Computed values

AuCu2Al3 (P4/mmm) | OFR2 | density of states within about 0.2 eV of the Fermi energy: 0.240 states/eV per atom
AgCu5P (P4/mmm, No. 123), +6.75% shear strain between [110] and [001] | DFT (LDA) | density of states within about 0.2 eV of the Fermi energy: 0.326 states/eV per atom | energy relative to the unstrained structure: 8.893 meV per atom | τ: 3.262 GPa